First-principles data

Crystal	Symmetry	Case	Method	E_vac − E_VBM [eV]
NaLaNiWO6	P21/m	(001) surface, ending in half a plane of Na2O2 over WO2, from the bulk band edges	r2SCAN+U	5.5